First-principles data

Mg$_{3}$Zn$_{3}$S$_{4}$Se$_{2}$ (P3m1, No. 156), antimony on the zinc site (Sb$_\text{Zn}$) (site 2 of 3), 1-in-12 replacement
functional: r²SCAN
unit-cell edge length a: 4.010 Å
cell parameter along the c axis: 19.62 Å
doped-site bond distance d$_{avg}$, averaged over the 4 nearest neighbours: 2.761 Å
volumetric strain based on volume per atom: 2.426 %

VWNb$_2$S$_8$ (Pmm2)
functional: r²SCAN+D3(BJ)
unit-cell edge length a: 3.250 Å
lattice parameter b: 12.16 Å
cell parameter along the c axis: 5.645 Å

ilmenite-type ZnTiO$_{3}$ (R$\bar{3}$, No. 148), lead on the titanium site (Pb$_\text{Ti}$), 1-in-8 replacement
functional: r²SCAN
unit-cell edge length a: 5.123 Å
cell parameter along the c axis: 13.94 Å
doped-site bond distance d$_{avg}$, averaged over the 6 nearest neighbours: 2.171 Å
volumetric strain based on volume per atom: 2.523 %

Mg$_{2}$HfSnO$_{6}$ (magnesium hafnium tin oxide) (R3, No. 146)
functional: r²SCAN
unit-cell edge length a: 5.249 Å
cell parameter along the c axis: 14.15 Å

Ti$_{4}$Nb$_{4}$Rh intermetallic (I4/mmm, No. 139)
functional: r²SCAN
unit-cell edge length a: 9.725 Å
cell parameter along the c axis: 3.203 Å

ScRu4Sn6 (I-42m)
functional: r²SCAN
unit-cell edge length a: 6.817 Å
cell parameter along the c axis: 9.795 Å
mass per unit volume: 8.475 g/cm3
average nearest-neighbor distance: 2.636 Å
smallest interatomic separation: 2.571 Å

CaMgTi$_{2}$O$_{6}$ (calcium magnesium titanium oxide) (R3, No. 146)
functional: r²SCAN
unit-cell edge length a: 5.182 Å
cell parameter along the c axis: 14.28 Å

AuPO4 (C2/c), Pt substituting for Au, 1 in 6
functional: HSE06
unit-cell edge length a: 7.694 Å
lattice parameter b: 6.001 Å
cell parameter along the c axis: 7.740 Å
doped-site bond distance d$_{avg}$, averaged over the 4 nearest neighbours: 1.950 Å
volumetric strain based on volume per atom: 0.273 %

TaMo intermetallic (I4/mmm, No. 139), titanium on the tantalum site (Ti$_\text{Ta}$) (8-fold site), 1-in-16 replacement
functional: r²SCAN
unit-cell edge length a: 4.533 Å
cell parameter along the c axis: 12.96 Å
doped-site bond distance d$_{avg}$, averaged over the 8 nearest neighbours: 2.812 Å
volumetric strain based on volume per atom: -0.244 %

BaSn2Te3 (C2/c)
functional: HSE06
unit-cell edge length a: 14.86 Å
lattice parameter b: 6.786 Å
cell parameter along the c axis: 9.324 Å
mass per unit volume: 5.638 g/cm3
average nearest-neighbor distance: 3.106 Å
conventional unit cell angle β: 108.4 degrees

Y$_{3}$Cu$_{2}$Ga$_{7}$ intermetallic (C2/m, No. 12), aluminum on the gallium site (Al$_\text{Ga}$) (7-fold site), 1-in-21 replacement
functional: r²SCAN
unit-cell edge length a: 9.393 Å
lattice parameter b: 5.412 Å
cell parameter along the c axis: 8.937 Å
doped-site bond distance d$_{avg}$, averaged over the 7 nearest neighbours: 2.641 Å
volumetric strain based on volume per atom: 0.091 %

FeB (iron boride) (Cmcm, No. 63), molybdenum on the iron site (Mo$_\text{Fe}$), 1-in-12 replacement
functional: r²SCAN
unit-cell edge length a: 2.956 Å
lattice parameter b: 7.709 Å
cell parameter along the c axis: 2.942 Å
doped-site bond distance d$_{avg}$, averaged over the 7 nearest neighbours: 2.227 Å
volumetric strain based on volume per atom: 3.828 %

YPd8Ga4 (C2/m)
functional: r²SCAN
unit-cell edge length a: 10.26 Å
lattice parameter b: 8.783 Å
cell parameter along the c axis: 5.304 Å

LuF3 (Pm-3m), S substituting for F, 1 in 24
functional: r²SCAN
unit-cell edge length a: 4.240 Å
doped-site bond distance d$_{avg}$, averaged over the 2 nearest neighbours: 2.673 Å
volumetric strain based on volume per atom: -1.856 %

Mn$_{2}$CoAl intermetallic (F$\bar{4}$3m, No. 216), lithium on the cobalt site (Li$_\text{Co}$), 1-in-8 replacement
functional: r²SCAN
unit-cell edge length a: 5.960 Å
doped-site bond distance d$_{avg}$, averaged over the 8 nearest neighbours: 2.645 Å
volumetric strain based on volume per atom: 2.644 %

ZnHfN2 (P3m1)
functional: HSE06
unit-cell edge length a: 3.249 Å
cell parameter along the c axis: 5.296 Å
mass per unit volume: 9.326 g/cm3
average nearest-neighbor distance: 2.034 Å
smallest interatomic separation: 1.939 Å

Ba2AgZn4Al3 (P-4m2), Pb substituting for Ag, 1 in 4
functional: r²SCAN
unit-cell edge length a: 4.615 Å
cell parameter along the c axis: 10.79 Å
doped-site bond distance d$_{avg}$, averaged over the 4 nearest neighbours: 2.765 Å
volumetric strain based on volume per atom: 1.011 %

ordered Zr$_{0.25}$Ti$_{0.75}$N (I4/mmm, No. 139), oxygen on the nitrogen site (O$_\text{N}$) (next to 4 Ti and 2 Zr), 1-in-16 replacement
functional: r²SCAN
unit-cell edge length a: 4.350 Å
cell parameter along the c axis: 8.661 Å
doped-site bond distance d$_{avg}$, averaged over the 6 nearest neighbours: 2.266 Å
volumetric strain based on volume per atom: 0.249 %

CoAuSn$_{6}$ intermetallic (R$\bar{3}$, No. 148), aluminum on the cobalt site (Al$_\text{Co}$), 1-in-4 replacement
functional: r²SCAN
unit-cell edge length a: 6.486 Å
cell parameter along the c axis: 16.11 Å
doped-site bond distance d$_{avg}$, averaged over the 6 nearest neighbours: 2.783 Å
volumetric strain based on volume per atom: 2.138 %

MgLaZnIn intermetallic (F$\bar{4}$3m, No. 216), mercury on the indium site (Hg$_\text{In}$), Hg doping level: 25%
functional: r²SCAN
unit-cell edge length a: 7.294 Å
doped-site bond distance d$_{avg}$, averaged over the 8 nearest neighbours: 3.136 Å
volumetric strain based on volume per atom: -1.163 %

MgCN$_{2}$ (R$\bar{3}$m, No. 166), erbium on the magnesium site (Er$_\text{Mg}$), 1-in-16 replacement
functional: PBEsol
unit-cell edge length a: 3.286 Å
cell parameter along the c axis: 14.20 Å
doped-site bond distance d$_{avg}$, averaged over the 6 nearest neighbours: 2.369 Å
volumetric strain based on volume per atom: 1.867 %

TaNb$_{2}$W$_{5}$ intermetallic (I4/mmm, No. 139)
functional: r²SCAN
unit-cell edge length a: 4.540 Å
cell parameter along the c axis: 12.85 Å

CsNa$_{2}$TaS$_{4}$ (cesium sodium tantalum sulfide) (I$\bar{4}$2m, No. 121)
functional: HSE06
unit-cell edge length a: 7.271 Å
cell parameter along the c axis: 9.086 Å
mass per unit volume: 3.375 g/cm3
average nearest-neighbor distance: 2.573 Å
smallest interatomic separation: 2.277 Å

Al$_{4}$N$_{3}$P (P3m1, No. 156), germanium on the phosphorus site (Ge$_\text{P}$), 1-in-4 replacement
functional: r²SCAN
unit-cell edge length a: 3.230 Å
cell parameter along the c axis: 11.00 Å
doped-site bond distance d$_{avg}$, averaged over the 4 nearest neighbours: 2.363 Å
volumetric strain based on volume per atom: -0.100 %

SnMoSe$_{4}$ (tin molybdenum selenide), tellurium on the selenium site (Te$_\text{Se}$) (next to 2 Mo and 1 Sn) in a sheet, 1-in-24 replacement
functional: r²SCAN
unit-cell edge length a: 3.459 Å
lattice parameter b: 6.608 Å
separation of the outermost nuclei along the surface normal: 3.599 Å
doped-site bond distance d$_{avg}$, averaged over the 3 nearest neighbours: 2.837 Å
relative change in area per atom: 0.657 %

Al$_{2}$BP$_{2}$As (I$\bar{4}$m2, No. 119), silicon on the boron site (Si$_\text{B}$), 1-in-5 replacement
functional: PBEsol
unit-cell edge length a: 3.705 Å
cell parameter along the c axis: 16.09 Å
doped-site bond distance d$_{avg}$, averaged over the 4 nearest neighbours: 2.363 Å
volumetric strain based on volume per atom: 2.477 %

Cs$_{2}$ZnP$_{2}$Se$_{6}$ (P$\bar{1}$, No. 2), chlorine on the selenium site (Cl$_\text{Se}$) (site 1 of 6), 1-in-24 replacement
functional: PBEsol
unit-cell edge length a: 7.644 Å
lattice parameter b: 7.639 Å
cell parameter along the c axis: 12.54 Å
mean separation between the doped site and its nearest neighbour (NN): 2.639 Å
volumetric strain based on volume per atom: -0.049 %

BaBi$_{2}$F$_{12}$ (barium bismuth fluoride) (P$\bar{1}$, No. 2)
functional: r²SCAN+D3(BJ)
unit-cell edge length a: 4.994 Å
lattice parameter b: 5.006 Å
cell parameter along the c axis: 9.065 Å

ordered Mg$_{0.25}$Cd$_{0.75}$Te (I$\bar{4}$2m, No. 121), gallium on the cadmium site (Ga$_\text{Cd}$) (site 1 of 2), 1-in-12 replacement
functional: r²SCAN
unit-cell edge length a: 6.560 Å
cell parameter along the c axis: 12.97 Å
doped-site bond distance d$_{avg}$, averaged over the 4 nearest neighbours: 2.808 Å
volumetric strain based on volume per atom: -0.028 %

CuAuSn intermetallic (F$\bar{4}$3m, No. 216)
functional: r²SCAN
unit-cell edge length a: 6.103 Å

PtNi$_{2}$ intermetallic (C2/m, No. 12), palladium on the nickel site (Pd$_\text{Ni}$) (next to 8 Ni and 4 Pt), 1-in-24 replacement
functional: PBEsol
unit-cell edge length a: 8.078 Å
lattice parameter b: 3.685 Å
cell parameter along the c axis: 5.150 Å
doped-site bond distance d$_{avg}$, averaged over the 12 nearest neighbours: 2.608 Å
volumetric strain based on volume per atom: 1.027 %

NbCu$_{2}$ intermetallic (P6/mmm, No. 191), hafnium on the niobium site (Hf$_\text{Nb}$), 1-in-12 replacement
functional: r²SCAN
unit-cell edge length a: 4.266 Å
cell parameter along the c axis: 2.584 Å
doped-site bond distance d$_{avg}$, averaged over the 14 nearest neighbours: 2.774 Å
volumetric strain based on volume per atom: 0.703 %